Computed values

Crystal & Symmetry & System & Functional & Remark & Work function Φ [eV] \\
\hline
SnAu (110) & P4/mmm, #123 & thickness t = 19.5 Å & PBEsol+D3(BJ) & - & 4.4 \\
Mo2Rh2Pt5 & C2/m & (100) surface, 4.1 Å film & DFT-r2SCAN & - & 5.1 \\
In₅YLa₄ (110) & P4/mmm, #123 & thickness t = 8.1 Å & optB88-vdW & doubtful: the cell's symmetry or starting geometry may have kept it from a lower structure & 3.6 \\
Ni₃CoFe (112̄0) & R3m, #160 & thickness t = 4.9 Å & DFT-r2SCAN & - & 4.4 \\
Sn₅In₂ (100) & Immm, #71 & thickness t = 5.0 Å & WC & - & 4.0 \\
Y3Zn2Si4 & C2/m & (110) surface, 11.3 Å film & DFT-PBEsol & - & 3.6 \\
SnZn₂Sc₂ & - & slab model of the (100) surface, thickness: approx. 10 Å, indexing: ordered cell & DFT-PBEsol & - & 3.6 \\
PtIrTiMg (100) & I4̄m2, #119 & thickness t = 8.3 Å & DFT-HSE06 & - & 4.5 \\
VTiZr₂C₄ (112̄0) & R3m, #160 & thickness t = 6.3 Å & DFT-HSE06 & - & 3.0 \\
CuAu (110) & Pm3̄m, #221 & thickness t = 6.5 Å & rev-vdW-DF2 & doubtful & 5.3 \\
AuZr₈ (001) & I4/mmm, #139 & thickness t = 4.2 Å & DFT-PBEsol & - & 3.7 \\
Cu3Si & P63/mmc & (0001) surface, 10.2 Å film & DFT-r2SCAN & - & 4.9 \\
Ag2Al & P4/nmm & (100) surface, 7.1 Å film & DFT-HSE06 & - & 3.9 \\
Zn₂WTi₅ (100) & I4/mmm, #139 & thickness t = 11.3 Å & DFT-PBEsol & - & 4.4 \\
PdNi3 & C2/m & (010) surface, 3.9 Å film & DFT-r2SCAN & - & 4.4 \\
Al₄CuAg (112̄0) & P3m1, #156 & thickness t = 7.1 Å & DFT-PBEsol & - & 4.2 \\
BiIn₂Ti₅ (100) & I4/mmm, #139 & thickness t = 6.3 Å & r²SCAN+rVV10 & - & 4.2 \\
AlMo & - & slab model of the (100) surface, thickness ~8 Å, Si replacing the outermost Al atoms & DFT-PBEsol & - & 4.2 \\
Ag4CuZn5 & P4/mmm & (110) surface, 8.4 Å film & DFT-r2SCAN & - & 4.5 \\
CrB-type YGe & Cmcm & (110) surface, 15.8 Å film & DFT-PBEsol & - & 2.4 \\
InAg₂ & - & slab model of the (101) surface, ~8 Å slab cut parallel to {610} of the cubic parent structure, with Bi occupying the outermost In sites & HISS & - & 4.3 \\
Al₆GaAg₂ (100) & C2/m, #12 & thickness t = 12.7 Å & DFT-PBEsol & - & 4.1 \\
Ga₃NiBa (100) & I4mm, #107 & thickness t = 4.4 Å & DFT-HSE06 & - & 3.0 \\
ordered VTa₀.₅Nb₀.₅O₄ (010) & Immm, #71 & thickness t = 9.8 Å & DFT-r2SCAN & - & 4.5 \\
Ga₅VTi₄ (101) & P4/mmm, #123 & thickness t = 8.1 Å & DFT-r2SCAN & doubtful & 4.1 \\
MgHfNiZn & F-43m & (110) surface, 4.4 Å film & DFT-PBEsol & - & 4.1 \\
Pt₄Co (110) & I4/m, #87 & thickness t = 12.9 Å & DFT-PBEsol & - & 5.3 \\
SrPdZnGe2 & I-4m2 & (100) surface, 6.4 Å film & DFT-PBEsol & - & 3.9 \\
Pb₂RuSrO₆ (001) & P2₁/c, #14 & thickness t = 16.6 Å & DFT-r2SCAN & doubtful & 4.0 \\
Al₃NiCo₃ (112̄0) & R3m, #160 & thickness t = 6.6 Å & DFT-r2SCAN & doubtful & 4.3 \\
Sc₂MgN (112̄0) & P6₃/mmc, #194 & thickness t = 4.8 Å & r²SCAN+D3(BJ)-ATM & - & 3.2 \\
Sr3Cu2In4 & C2/m & (110) surface, 12.9 Å film & DFT-HSE06 & doubtful: the cells may differ in a second way, such as a distortion that only some of them made, so their differences needn't come from the stated change & 3.3 \\